r2SCAN gives missing oxygen atom in a low-density amorphous InGaZnO₄ network of 4.75 g/cm³ (168-atom sample no. 4, Fermi level at the conduction band minimum, against ½O2) (remark: a learned potential made the glass; not checked against measurements; corrected for the glass's own relaxation) a lowest formation energy plus long-range migration barrier (charge +2) of 3.87 eV.